Calculated properties

Calculations on Sc4Cu2In5 (P2/m) with r2SCAN yield an electrons per atom (filled shells, In 5p) of 2.3 and a band centre from the Fermi level (filled shells, In 5p) of -2.70 eV.
With r2SCAN, we obtain for GdRuO4 (P-1, no. 2) an electrons per atom (filled shells, O 2p) of 4.8 and a band centre from the valence band top (filled shells, O 2p) of -3.13 eV.
Calculations on K3Tl3HgBr8 (R-3m, no. 166) with r²SCAN+rVV10 yield an electrons per atom (filled shells, K 3p) of 6.0, a band centre from the valence band top (filled shells, K 3p) of -12.27 eV, an electrons per atom (filled shells, Tl 6s) of 2.0, a band centre from the valence band top (filled shells, Tl 6s) of -3.32 eV, an electrons per atom (filled shells, Tl 6p) of 0.8 and an electrons per atom (filled shells, Hg 5d) of 10.
Calculations on ZrIrIn (Pnma) with r2SCAN yield an electrons per atom (filled shells, In 5p) of 2.3 and a band centre from the Fermi level (filled shells, In 5p) of -3.43 eV.
Calculations on LaTiSi2O7 (C2, no. 5) with r²SCAN+U yield an electrons per atom (filled shells, Si 3p) of 0.9, a band centre from the valence band top (filled shells, Si 3p) of -6.39 eV, an electrons per atom (filled shells, O 2p) of 5.0 and a band centre from the valence band top (filled shells, O 2p) of -4.77 eV.
With r2SCAN, we obtain for Ti6GeBi2 (P-62m, no. 189) an electrons per atom (filled shells, Ti 3d) of 3.0, a band centre from the Fermi level (filled shells, Ti 3d) of -1.64 eV, an electrons per atom (filled shells, Ge 4s) of 1.3, a band centre from the Fermi level (filled shells, Ge 4s) of -9.68 eV, an electrons per atom (filled shells, Ge 4p) of 3.3 and a band centre from the Fermi level (filled shells, Ge 4p) of -3.46 eV.
Calculations on Cu5AlP (P4/mmm, no. 123) with r2SCAN yield an electrons per atom (filled shells, Cu 3d) of 9.7, a band centre from the Fermi level (filled shells, Cu 3d) of -3.56 eV, an electrons per atom (filled shells, Al 3p) of 2.9, a band centre from the Fermi level (filled shells, Al 3p) of -3.77 eV, an electrons per atom (filled shells, P 3p) of 4.3 and a band centre from the Fermi level (filled shells, P 3p) of -4.87 eV.
With r2SCAN, we obtain for Y2Sc3Ge4 (Pnma) an electrons per atom (filled shells, Ge 4p) of 3.2 and a band centre from the Fermi level (filled shells, Ge 4p) of -2.30 eV.
Calculations on La2Pt4Ge3As (P-4m2) with r2SCAN yield an electrons per atom (filled shells, Ge 4s) of 1.4, a band centre from the Fermi level (filled shells, Ge 4s) of -9.17 eV, an electrons per atom (filled shells, Ge 4p) of 2.8, a band centre from the Fermi level (filled shells, Ge 4p) of -3.77 eV, an electrons per atom (filled shells, As 4s) of 1.6 and a band centre from the Fermi level (filled shells, As 4s) of -11.85 eV.
With r²SCAN+rVV10, we obtain for Li3YSc2Te6 (C2/m, no. 12) an electrons per atom (filled shells, Y 4d) of 1.9, an electrons per atom (filled shells, Sc 3d) of 1.6, a band centre from the valence band top (filled shells, Sc 3d) of -2.25 eV, an electrons per atom (filled shells, Te 5s) of 1.8, a band centre from the valence band top (filled shells, Te 5s) of -10.67 eV and an electrons per atom (filled shells, Te 5p) of 4.8.
Calculations on V7(PO4)6 (P-1) with r²SCAN+U yield an electrons per atom (filled shells, V 3d) of 3.2, a band centre from the valence band top (filled shells, V 3d) of -2.33 eV, an electrons per atom (filled shells, P 3p) of 1.0, a band centre from the valence band top (filled shells, P 3p) of -7.98 eV, an electrons per atom (filled shells, O 2p) of 5.0 and a band centre from the valence band top (filled shells, O 2p) of -5.74 eV.
With r2SCAN, we obtain for KNpB12 (Fm-3m, no. 225) an electrons per atom (filled shells, K 3p) of 6.0, a band centre from the Fermi level (filled shells, K 3p) of -13.22 eV, an electrons per atom (filled shells, Np 6d) of 1.5, a band centre from the Fermi level (filled shells, Np 6d) of -4.67 eV, an electrons per atom (filled shells, Np 5f) of 4.2 and a band centre from the Fermi level (filled shells, Np 5f) of -0.69 eV.
With r2SCAN, we obtain for CsNaPbO3 (Cmcm, no. 63) an electrons per atom (filled shells, O 2p) of 5.0 and a band centre from the valence band top (filled shells, O 2p) of -1.38 eV.
Calculations on Ag3RhF8 (C222, no. 21) with r2SCAN yield an electrons per atom (filled shells, Ag 4d) of 9.6, a band centre from the Fermi level (filled shells, Ag 4d) of -1.99 eV, an electrons per atom (filled shells, Rh 4d) of 6.9, a band centre from the Fermi level (filled shells, Rh 4d) of -2.52 eV, an electrons per atom (filled shells, F 2p) of 5.6 and a band centre from the Fermi level (filled shells, F 2p) of -4.22 eV.
With r2SCAN, we obtain for CsNaThF6 (P-3, no. 147) an electrons per atom (filled shells, Cs 5p) of 5.9, a band centre from the valence band top (filled shells, Cs 5p) of -4.17 eV, an electrons per atom (filled shells, Th 6d) of 1.1, a band centre from the valence band top (filled shells, Th 6d) of -2.21 eV, an electrons per atom (filled shells, Th 5f) of 0.5 and a band centre from the valence band top (filled shells, Th 5f) of -1.30 eV.
Calculations on Tb2Ni2In (Cmmm, no. 65) with r2SCAN yield an electrons per atom (filled shells, In 5p) of 2.3 and a band centre from the Fermi level (filled shells, In 5p) of -2.03 eV.